Co₃CuSi₈ (#123), partner: SrTiO3(001); r2SCAN+rVV10; W_adh with SrTiO₃(001) (DFT, r²SCAN+rVV10) 2.40 J m⁻²